First-principles data

| crystal | symmetry | functional | remark | heat of formation [eV/atom] |
|---|---|---|---|---|
| CaMg4La5 | P4/mmm | r2SCAN+SOC | doubtful: it includes the strain energy of another functional's geometry | -0.08 |
| InGaSb2 | Pmc21 | LDA | doubtful: it includes the strain energy of another functional's geometry | -0.08 |